First-principles data

When NaAuSe in P4/nmm is calculated with GGA-PBEsol, the bulk modulus is 44 GPa.